Calculated properties

## trigonal W4IrRhAl6 [P-3m1, No. 164]
rSCAN results
near-Fermi-level density of states (DOS, window half-width ≈ 0.4 eV): 0.390 states/eV per atom

## cubic Co3AgAl4 [Im-3m, No. 229]
r²SCAN results
remark: doubtful
Hill-averaged shear modulus GH: 90.95 GPa
isotropic Young's modulus in the Voigt–Reuss–Hill (VRH) scheme: 227.3 GPa
elastic stiffness c11: 227.4 GPa
elastic stiffness c12: 113.2 GPa
elastic stiffness c44: 124.2 GPa
νH: 0.250

## monoclinic C2H12In2N2 [P2_1/c, No. 14]
MVS results
remark: doubtful
directional harmonic mean hole mass ⟨1/mh*⟩⁻¹: 1.915 m_e

## orthorhombic Pb5Sn2Se7 [Immm, No. 71], Immm-ordered, unlike-pair fraction 29%
SOGGA11 results
E_rel (reference: Immm ordering, 43% unlike pairs): 0.836 meV per atom

## C6H12N2O4 [P-1]
HSE06+D3 results
theoretical lowest direct bandgap: 4.933 eV
median photon energy of the optical transitions: 13.89 eV

## orthorhombic Ga4BPAs4 [Imm2, No. 44]
HSE results
theoretical energy gap: 1.02 eV

## trigonal ordered Sn0.5Ge0.5S0.5Se1.5 [P3m1, No. 156], +0.8% equibiaxial strain in (0001)
HSE12s results
theoretical energy gap: 0.60 eV

## Ga5AlB2N8 [P3m1], at 6 GPa
MACE-MPA-0 (machine-learned potential) results
mean atomic volume: 9.8 Å³/atom

## CdMg4O5 [I4/mmm]
r²SCAN results
theoretical energy gap: 2.06 eV

## Ba2MgSe2F2 [P-4m2]
SevenNet-0+D3(BJ) (machine-learned potential) results
Hill-averaged shear modulus GH: 23.15 GPa
isotropic Young's modulus in the Voigt–Reuss–Hill (VRH) scheme: 59.94 GPa
elastic stiffness c11: 86.90 GPa
elastic stiffness c12: 25.48 GPa
elastic stiffness c13: 36.91 GPa
elastic stiffness c33: 66.45 GPa

## Ca2Co2SiN [Immm], -0.5% biaxial strain in the (010) plane
MACE-MPA-0 (machine-learned potential) results
mean atomic volume: 16.1 Å³/atom

## tetragonal Cd2GeS4 [I-42m, No. 121]
vdW-DF-cx results
remark: doubtful: it includes the strain energy of another functional's geometry
heat of formation: -0.56 eV atom⁻¹

## Mg2Zn2S3Te [R3m]
SevenNet-l3i5 (machine-learned potential) results
bulk modulus K: 51 GPa

## orthorhombic Cs2AuBi [Cmcm, No. 63], -1.5% equibiaxial strain in (100)
HSE results
theoretical lowest direct bandgap: 1.391 eV
directional harmonic mean hole mass ⟨1/mh*⟩⁻¹: 1.413 m_e
ΔE vs. the undeformed cell: 1.880 meV per atom
avg. in-plane stress (+ = tension): -0.444 GPa

## rhombohedral Zr6CSb [R-3, No. 148]
HSE results
mean atomic volume: 20.9 Å³/atom

## tetragonal LaY3Ag2 [P4/mmm, No. 123], under uniaxial strain of +2.4% in the [110] direction
PBEsol+SOC results
near-Fermi-level density of states (DOS, window half-width ≈ 0.2 eV): 1.142 states/eV per atom
ΔE vs. the undeformed cell: 3.051 meV per atom
σ (uniaxial, tension positive): 1.496 GPa

## monoclinic PbGe3O8 [C2/m, No. 12], under uniaxial strain of +1.6% in the [010] direction
r²SCAN results
directional harmonic mean hole mass ⟨1/mh*⟩⁻¹: 1.445 m_e
ΔE vs. the undeformed cell: 2.731 meV per atom
σ (uniaxial, tension positive): 5.384 GPa

## rhombohedral Pd3Cu2In2 [R-3m, No. 166], +1% equibiaxial strain in (0001)
GGA-PBEsol results
mean atomic volume: 15.7 Å³/atom

## monoclinic Mn2Co2Ni5 [C2/m, No. 12]
MACE-MPA-0 (machine-learned potential) results
remark: without LO-TO splitting
highest phonon wavenumber at q = 0 (without LO–TO splitting): 235 cm^-1

## rhombohedral Ba2BiTaO6 [R-3, No. 148], under uniaxial strain of -0.8% in the [11-20] direction
GGA-PBEsol results
remark: doubtful: the cells may differ in a second way, such as a distortion that only some of them made, so their differences needn't come from the stated change
conduction-band effective mass: 0.48 m_e

## M-type lutetium orthotantalate [C2/c, No. 15]
HSE results
conduction-band effective mass: 1.43 m_e

## TiNb4C4 [I4/m], -1% uniaxial strain along [110]
HSE03 results
theoretical energy gap: 0.00 eV

## hexagonal TmZnAl [P6_3/mmc, No. 194]
optPBE-vdW results
remark: doubtful: it includes the strain energy of another functional's geometry
heat of formation: -0.38 eV atom⁻¹

## hexagonal NbMoN2 [P-6m2, No. 187]
r²SCAN results
near-Fermi-level density of states (DOS, window half-width ≈ 0.2 eV): 0.454 states/eV per atom
average Fermi velocity: 4.808 10⁵ m/s
Hill-averaged shear modulus GH: 195.8 GPa
isotropic Young's modulus in the Voigt–Reuss–Hill (VRH) scheme: 494.6 GPa
elastic stiffness c11: 603.3 GPa
elastic stiffness c12: 177.3 GPa